| Crystal | System | Method | Remark | e²qQ/h for ⁶⁹Ga [MHz] |
|---|---|---|---|---|
| gallium mononitride | Li–Mn defect pair (Li(i)–Mn(Ga)), charge 0, spin 5/2, about Cs symmetry, nucleus: Ga with 4 N at 1.91 to 1.97 Å, 3.04 Å from the atom with the most spin | r2SCAN on HSE06 geometries | the sign means little, as η is near 1 | -6.04 |